Calculated properties

1. rhombohedral perovskite lanthanum aluminum oxide, Ni substituting for Al (Ni_Al), in its lowest form at each charge: DFT-HSE06 (remark: rough, as the host's stress is far from linear; not checked against measurements) d(E_T − E_V)/dp, +1/0 level 19 meV/GPa, ∂(E_CBM − ε(+1/0))/∂P -28 meV/GPa
2. CoSi2 (cobalt disilicide) (Fm-3m, #225), Ir substituting for Co (Ir_Co): PBEsol on r²SCAN geometries (remark: not checked against measurements) defect formation energy of dissolved Ir, chemical potentials fixed by bulk Ir and bulk Co 0.28 eV
3. polar Pca2₁ Hf0.5Zr0.5O2 with cation-site Sc and anion-site H fractions of 3.12% and 1.56% respectively, stress-free, one quasi-random Zr16Hf15ScO63H cell, uniform polarization reversal with oxygen crossing the cation planes, through Pbcm: r²SCAN+rVV10 (remark: not checked against measurements) transition-state energy for polarization switching, relative to the initial polar state 143.8 meV per formula unit, energy difference between the reversed and initial states at fixed dopant positions 0.7 meV per formula unit, spontaneous polarization P_s (half the switched charge along c) 66.8 μC cm⁻²
4. Si(OSiH3)2(NH2)-NHSiH3 + H2PO4⁻ reaction in water (Si–N cleavage, silicon oxynitride cluster model), 3 further explicit waters, etchant at 1 mol/L, associative path: r²SCAN-D4/SMD//B3LYP-D4 (remark: this method missed its lab check; probably overstates the barrier, as another protonated group would leave first; ωB97M-V's Si-N barriers are far below those from measured etch rates) activation free energy at 25 °C (largest rise from the reactants or any earlier minimum) 41.1 kJ/mol, log10 of the pseudo-first-order Eyring rate constant per bond in s⁻¹ at 25 °C and 1 mol/L etchant 5.6
5. Hf0.5Zr0.5O2 in the tetragonal P42/nmc structure with Sc replacing 3.12% of the cations and F replacing 1.56% of the anions, stress-free, one quasi-random Zr16Hf15ScO63F cell: HSE06 on r²SCAN+rVV10 geometries (remark: not checked against measurements) HOMO energy relative to the polar Pca2_1 phase, anion-aligned -0.15 eV, CBM relative to the polar Pca21 phase's CBM, anion-aligned 0.06 eV
6. interstitial O in non-crystalline In-Zn oxide of metal ratio In:Zn = 2:1, at a site where it rests at charge 0 as a peroxide ion, with O bonded to In at 2.21 Å, In at 2.37 Å, and O bonded to In at 2.18 Å, In at 2.18 Å: DFT-HSE06 (remark: a learned potential made the glass; not checked against measurements, and a related check on crystals missed; a single hole may be bound too weakly; one site in one model; includes a lasting rearrangement of the glass) (0/-) defect level below the bottom of the conduction band -0.20 eV, (-/2-) defect level below the bottom of the conduction band 1.36 eV, (0/-) defect level above the top of the valence band 2.14 eV, (-/2-) defect level above the top of the valence band 0.59 eV
7. a shorted capacitor of polar (Pca21) Hf0.5Zr0.5O2 (001) between RuAl(110) electrodes, 8 cation planes thick, ordered alloy, CsCl-type RuAl strained to fit the film, abrupt single-domain model, polarization counted from cubic fluorite, with 1/2 O removed and 1/2 F added for each outermost cation at its top interface, at the top electrode: spin-polarized r²SCAN+rVV10 on geometries relaxed without spin (remark: the same calculation in r2SCAN+rVV10 missed its lab check; includes any change in the interface's bonding) ΔΦ_B for electrons (P away from electrode − P toward electrode) -0.73 eV
8. the gas-phase dissociative electron attachment e⁻ + NbF5(NCMe) → NbF4(NCMe) + F⁻, NCMe: acetonitrile: ωB97M-V//ωB97X-D3(BJ) (remark: not checked against measurements) minimum energy thermochemically required for the reaction at 0 K 1.91 eV
9. gas-phase addition Mo((CH3)3CN)2Cl2 + BH3 → MoH(BH2NC(CH3)3)((CH3)3CN)Cl2: transition-state theory with Eckart tunneling on ωB97M-V//ωB97X-D3(BJ) (remark: not checked against measurements; in ωB97M-V at 300 °C it's limited by collisions, so only an upper bound; overstated, as the saddle lies below the reactants; may be far slower at low pressure) log10 k at 100 °C (high-pressure limit, k in cm³ molecule⁻¹ s⁻¹) -9.2, log10 k at 200 °C (high-pressure limit, k in cm³ molecule⁻¹ s⁻¹) -9.2, log10 k at 300 °C (high-pressure limit, k in cm³ molecule⁻¹ s⁻¹) -9.1, log10 k at 400 °C (high-pressure limit, k in cm³ molecule⁻¹ s⁻¹) -9.1
10. the aqueous cleavage of the Si-C bond of Si(OH)2F-CH2SiH3 (a cluster model of SiC or SiCO) by NH2O⁻, 3 further explicit waters, etchant at 1 mol/L, associative path: ωB97M-V/C-PCM//B3LYP-D4 (remark: this method missed its lab check) Gibbs free energy change from the separated reactants to the product complex at 25 °C -108.3 kJ/mol
11. isolated Zn adatom on the bare TaC(100) surface: RPBE (remark: the same calculation in r2SCAN+rVV10 missed its lab check on barriers) adatom migration barrier for hopping in the most favourable direction 0.075 eV
12. hydroxylated monoclinic HfO2(-111), with 2.3 terminal OH and 2.3 bridging OH per nm², surface Hf atom (bonded to 6 O, and to Si of the adsorbate; 1.8 Å below the adsorbate-free surface's top heavy atom) beside intact adsorbed SiF2, coverage 0.76 per nm²: r²SCAN on r²SCAN+rVV10 geometries ground-state Bader charge of Hf 2.57 e, Q_Bader of Hf (final state, incl. core-hole charge) 2.62 e
13. I/Si(100)-(2×1) with I-Si-Si-I dimers, etch step (*Si)2(*SiI)SiI + NH3(g) → (*Si)2(*SiI)Si(NH2) + HI(g) (NH3 replacing I), 1.18 nm² cell: rev-vdW-DF2//r²SCAN+rVV10 (remark: not checked against measurements; includes the strain of a crowded layer) reactant adsorption energy (negative if bound) -0.16 eV, energy of the separated products relative to the separated reactants 0.32 eV, E(adsorbed products) − E(separated reactants) 0.04 eV, energy required to desorb the volatile reaction product 0.28 eV
14. reaction Ta(cyclo[CCHCHCHCH])(CO)4* → Ta(CO)4* + cyclo[CCHCHCHCH]* on N-terminated ε-TaN(10-11): harmonic transition-state theory on rev-vdW-DF2 (remark: this method missed its lab check on barriers) log10(k_rev/s⁻¹) at 300 °C, per site at unit coverages -2.8
15. titanium tantalum nitride (TiTaN2) (I4_1/amd, #141), In substituting for Ta (In_Ta), an ordered alloy: optB86b-vdW on r²SCAN geometries (remark: not checked against measurements) defect formation energy of dissolved In, chemical potentials fixed by bulk In and bulk Ta 4.23 eV
16. Ti(OiPr)4 adsorbed on Ge(100)-(2×1), with one Cl on each dimer atom, coverage 0.39 per nm², intact: ωB97M-V//r²SCAN+rVV10 (remark: not checked against measurements) adsorption energy (negative if bound) -0.82 eV